DFT results

Formula & System & Method & Remark & Intrinsic coercive field from the path's steepest slope (forward) [MV/cm] & Intrinsic coercive field from the path's steepest slope (backward) [MV/cm] \\
\hline
Pca2₁ Hf$_{0.5}$Zr$_{0.5}$O$_2$ with 3.12% Zn on cation sites, compensated by vacancies on 1.56% of O sites & (111) film, 0% biaxial strain, Zr$_{16}$Hf$_{15}$ZnO$_{63}$ SQS cell, homogeneous polarization switching via the tetragonal phase & r2SCAN & the same calculation in r2SCAN+rVV10 missed its lab check; real films switch at far lower fields & 11.1 & 10.5 \\